First-principles data

HSE06-D3(BJ)//r2SCAN+rVV10 with a CCSD(T) cluster correction run on α-quartz SiO₂(10-10) surface with 7.6 vicinal Si-OH groups per nm², etch step (*O)2SiF2 + Cl2(g) → (*O)SiClF2 + *OCl (Cl2 breaking the Si-O back bond; once the site has reacted with 1 HF), in-plane cell area of 1.31 nm² (remark: not checked against measurements) finished: initial-state adsorption energy E_ad (negative for binding) = -0.33 eV, reaction energy from separated reactants to product = 2.24 eV